Task: estimate the r2SCAN result for a neutral chromium vacancy (VCr) in NbWCr₂ (P4/mmm, no. 123) (supercell size: 32 atoms, reference: pure elements).
Answer: formation energy 2.41 eV

Task: estimate the HSE06 result for rutile VO₂(110) (P4₂/mnm, no. 136) (12.8 Å thick layer).
Answer: ionization energy 7.07 eV

Q: What does vdW-DF-cx give for Heusler MnFe₂Al(110) (7.9 Å thick layer) (remark: not the ground state)?
A: The work function is 4.67 eV.

Q: What does r²SCAN+D3(BJ) give for a neutral Sr-on-Bi antisite in Sr3Bi2Se6 (R-3m) (33-atom cell)?
A: The mean outward shift of the defect site's first shell of neighbours is 0.116 Å and the largest shift of a host atom is 0.251 Å.

Task: estimate the r2SCAN result for vanadium incorporated on the molybdenum sublattice in TaWMoP₃ (P6̄m2, no. 187) (on 1 of 6 sublattice sites).
Answer: density of states within about 0.4 eV of the Fermi level 0.413 states/eV per atom

Task: estimate the BLYP result for Pt3Al (P4/mbm).
Answer: density of states within about 0.4 eV of the Fermi level 0.546 states/eV per atom

Q: What does r2SCAN give for rock-salt InAs(110) (Fm3̄m, no. 225) (16.0 Å thick layer)?
A: The density of states within about 0.2 eV of the Fermi level is 0.533 states/eV per atom.

Q: What does PBEsol give for Mn₂Zr₃S₈ (C2/m, no. 12)?
A: The formation energy is -1.23 eV/atom.

Q: What does HISS give for In₂AlAs₃ (P6₃mc, no. 186)?
A: The computed band gap is 1.35 eV.

Task: estimate the DD-r²SCANH result for a neutral oxygen self-interstitial (Oᵢ) in Li₂CrO₂F (P3̄m1, no. 164) (24 atoms per supercell) (remark: not the ground state).
Answer: computed widest gap near the Fermi level 5.685 eV, computed gap between filled and empty levels 5.685 eV, net spin moment of the cell 12 μB and largest spin moment on one atom 2.892 μB

Task: estimate the rev-vdW-DF2 result for neutral rhodium on the platinum site (RhPt) in Mg₅Rh₂Pt (Pbam, no. 55) (32 atoms per supercell).
Answer: density of states within about 0.4 eV of the Fermi level 0.385 states/eV per atom

Q: What does r2SCAN give for a (010)-oriented film of CuGeSiP₃ (thickness ≈ 8 Å, indices referred to the ordered cell, As substituted for the outermost P) (remark: doubtful: the gap is so narrow that the bands may be crossed or inverted)?
A: The computed band gap is 0.11 eV.

Q: What does MACE-MPA-0 (machine-learned potential) give for a neutral molybdenum vacancy (VMo) (next to 3 Al, 10 Mo and 1 Ti) in TiMo₆Al (C2/m, no. 12) (supercell size: 24 atoms, reference: pure elements)?
A: The formation energy is 2.63 eV.

Q: What does r2SCAN give for SrLiAgO₂ (P4̄m2, no. 115)?
A: The formation energy is -1.75 eV/atom.

Q: What does HSE06 give for a (0001)-oriented film of V₂Ru (slab thickness ca. 13 Å, Miller indices {111} in the underlying cubic lattice, Nb substitution at the outermost V positions)?
A: The density of states within about 0.2 eV of the Fermi level is 0.548 states/eV per atom.

Task: estimate the LAK result for AuCuF6 (R-3) (remark: doubtful: it includes the strain energy of another functional's geometry).
Answer: formation energy -1.47 eV/atom